Computed values

| Crystal | Symmetry | System | Method | Remark | Result |
|---|---|---|---|---|---|
| antiferrodistortive strontium titanate | - | substitutional Ni on the Ti site, charge -2, spin 1, about C4h symmetry, nucleus: Ni with 6 O at 2.04 Å, part of the defect and with the most spin | r²SCAN on HSE06 geometries | transition-metal guests' couplings missed their lab check; much of the isotropic part may be the PAW potential's error; some of the distortion may be the host's own; the orbital term is left out, and may be large | isotropic ⁶¹Ni hyperfine interaction 64.3 MHz |
| cubic yttrium oxide | - | substitutional Ni on the Y site, charge -2, spin 1/2, on the Y site with 6 O at a mean 2.28 Å, about C1 symmetry, nucleus: Ni with 3 O at 2.01 to 2.06 Å, part of the defect and with the most spin | r²SCAN on HSE06 geometries | transition-metal guests' couplings missed their lab check; much of the isotropic part may be the PAW potential's error; the orbital term is left out, and may be large | isotropic ⁶¹Ni hyperfine interaction 151 MHz |
| anatase TiO2 | I41/amd | Ni on Ti's site, charge +2, spin 1, about C2 symmetry, nucleus: Ni with 6 O at 1.84 to 1.86 Å, part of the defect, 1.84 Å from the atom with the most spin | DD-PBE0 on HSE06 geometries | transition-metal guests' couplings missed their lab check; a lower, rearranged state exists | isotropic ⁶¹Ni hyperfine interaction 17.5 MHz; axial nickel-61 hyperfine coupling constant b (convention A∥ = a + 2b) 4.83 MHz |